First-principles data

DFT (PBEsol) run on As₂Cs₂Li₃Na (Pm, No. 6), K_Na, site fraction 1/4 finished: ΔE_sub = 0.37 eV
MACE-MPA-0 (machine-learned potential) run on MgCu2SnTe4 (I-42m), Hf substituting for Sn, 1 in 4 finished: ΔE_sub = -0.64 eV
r2SCAN+rVV10 run on α-SrSiO3 (C2/c), K substituting for Sr (site 2 of 2), 1 in 6 finished: ΔE_sub = 5.80 eV
DFT (PBEsol) run on Ba₂CuO₄ (I4/mmm, No. 139), Ag_Cu, site fraction 1/5 finished: ΔE_sub = 1.01 eV
r2SCAN-L run on zinc-blende ZnS (F-43m), B substituting for Zn, 1 in 27 (remark: doubtful: it includes the strain energy of another functional's geometry) finished: ΔE_sub = 3.69 eV
r2SCAN+rVV10 run on Pt₄SSe₄Te₃ (P1, No. 1), P_Se (site 4 of 4), site fraction 1/8 (remark: doubtful: it includes the strain energy of another functional's geometry) finished: ΔE_sub = 0.32 eV
HSE06 hybrid DFT run on Ba7Bi3O2 (I4/mmm), Sb substituting for Bi (9-fold site), 1 in 6 (remark: doubtful: it includes the strain energy of another functional's geometry) finished: ΔE_sub = -0.28 eV
MACE-MPA-0 (machine-learned potential) run on BaF₄H₂O₂Te (Pmn2₁, No. 31), Bi_Te, site fraction 1/4 finished: ΔE_sub = -0.50 eV